DFT results

Within r2SCAN on r2SCAN+rVV10 geometries, a Cl atom (bonded to 2 F, and to O of the surface) of intact adsorbed ClF3 on non-crystalline HfO₂ carrying 6.7 fluorine atoms per nm² of surface (adsorbed at a surface density of 0.84 × 10¹⁴ per cm²) (remark: one small patch, and a learned potential made the glass; the surface is metastable, as it has a lower form; partly dissociated, with a bond stretched by over 18%; at best metastable, as a reacted form is lower) is found to have a ground-state q_Bader(Cl) of 1.21 e.
Within r2SCAN on r2SCAN+rVV10 geometries, a Cl atom (in AlCl2; bonded to Al; accepting an H bond from O) of the adsorbed product of the step O-H* + AlCl3 → O-AlCl2* + HCl on bixbyite (Ia-3) In₂O₃ with a hydroxylated (111) face carrying bridging OH at an areal density of 3.4 nm⁻² (adsorbed at a surface density of 0.56 × 10¹⁴ per cm²) (remark: the product may have lower forms) is found to have a ground-state q_Bader(Cl) of -0.82 e, a Bader charge of Cl with the core hole (hole charge included) of 0.01 e and an increase in the adsorbate's Bader electron population with the core hole (an overestimate of the charge transfer) of 0.13.
A Cl atom (bonded to 2 Zr of the surface) of the adsorbed product of the step TiCl3* → TiCl2* + Cl* (earlier: TiCl4 dissociates at its bond to Cl) on bare (1̄11) surface of monoclinic ZrO₂ (adsorbed at a surface density of 0.75 × 10¹⁴ per cm²) was studied in r2SCAN on r2SCAN+rVV10 geometries (remark: the product may have lower forms), where its ground-state q_Bader(Cl) equals -0.70 e, its Bader charge of Cl with the core hole (hole charge included) equals 0.03 e and its increase in the adsorbate's Bader electron population with the core hole (an overestimate of the charge transfer) equals 0.20.